First-principles data

According to BEEF-vdW, a neutral H interstitial in SrAu2In in P63/mmc (32-atom cell, from the pure elements) (remark: doubtful: it includes the strain energy of another functional's geometry) has an energy of formation of 0.27 eV.

At the HSE06 level, the neutral P vacancy ($\mathrm{V_{P}}$) in Y$_{6}$GeP$_{2}$Se$_{3}$ in P-1 (36-atom cell, from the pure elements) (remark: doubtful: it includes the strain energy of another functional's geometry) shows an energy of formation of 4.35 eV.